Calculated properties

Compound, Symmetry, System, Theory, Remark, Result
zincite (ZnO), -, "substitutional Ru on the Zn site (RuZn), total magnetization (μB): 4 for q = +2, 5 for q = +1, metastable minimum for q = +2", HISS, "a lower electronic state was found; one vibration describes it poorly; such barriers missed their lab check, and real ones can be far lower", "height of the crossing point above the initial-state minimum in the configuration coordinate diagram, electron capture at q = +2 0.00 eV; Marcus activation energy for electron capture by the defect in charge state +2 0.00 eV; classical barrier for hole capture at charge state +1 (configuration-coordinate diagram) 0.15 eV; ΔEb for h⁺ capture (Marcus), initial charge state +1 0.06 eV"
α-Al₂O₃, -, "Fe interstitial defect (Feᵢ), total magnetization (μB): 2 for q = +2, 3 for q = +1, metastable minimum for q = +2", r2SCAN meta-GGA, "a lower electronic state was found; from an extrapolated curve; such barriers missed their lab check, and real ones can be far lower", "height of the crossing point above the initial-state minimum in the configuration coordinate diagram, electron capture at q = +2 1.05 eV; classical barrier for hole capture at charge state +1 (configuration-coordinate diagram) 0.71 eV"
Si-I, -, "O–N complex (Oᵢ–Nᵢ), spin magnetic moments of 0 and 1 μB in charge states +1 and 0, respectively", r2SCAN meta-GGA, "one charge is never the lowest (negative U); one vibration describes it poorly; such barriers missed their lab check, and real ones can be far lower", classical barrier for hole capture at charge state 0 (configuration-coordinate diagram) 0.01 eV
zinc-blende GaAs, F-43m, "C on As's site next to a vacancy of Ga, net spin 0 μB at charge 0 and 1 μB at charge -1, in a metastable form at charge -1", HSE06 hybrid DFT, "the same atoms are lower as another defect; the pair isn't bound at some charges; one vibration describes it poorly; such barriers missed their lab check, and real ones can be far lower", "height of the crossing point above the initial-state minimum in the configuration coordinate diagram, electron capture at q = 0 0.04 eV; Marcus activation energy for electron capture by the defect in charge state 0 0.03 eV"